Calculated properties

Formula & Case & Theory & Remark & log10 of the net rate per site in s⁻¹ at 150 °C, ignoring competing reactions & log10 of the net rate per site in s⁻¹ at 250 °C, ignoring competing reactions & log10 of the net rate per site in s⁻¹ at 350 °C, ignoring competing reactions \\
\hline
amorphous SiO2 with 4.1 OH per nm² & reaction O-H* + Hf(OiPr)4 → O-Hf(OiPr)3* + iPrOH (Hf(OiPr)4 = tetraisopropoxohafnium) at a full inhibitor layer of (dimethylamino)trimethylsilane (bound by SiMe3(NMe2) + H* → SiC3H9* + C2H7N; 2.8 per nm²), less one molecule per cell,, 1.45 nm² cell, gas at 10 Pa & transition-state theory on HSE06-D3(BJ)//r²SCAN+rVV10 & not checked against measurements; crowded by its periodic images; from a constrained structure, not a true saddle; one patch of a glass that a learned potential made; the slab has a lower form; with estimated vibrations & 2.8 & 1.3 & 0.3 \\